Calculated properties

| Compound | Functional | Remark | Calculated bandgap without tail states [eV] |
|---|---|---|---|
| non-crystalline GeSiSe (atomic ratio Ge:Si:Se = 10:17:73) | HSE06 hybrid DFT | a learned potential made the glass | 2.544 |